CaNiPd₃Ga₆ (P6̄m2) was studied in r2SCAN, where its alloy formation enthalpy from the P6̄m2 parent compounds CaPd₄Ga₆ and CaNi₄Ga₆ equals -16.28 meV/atom.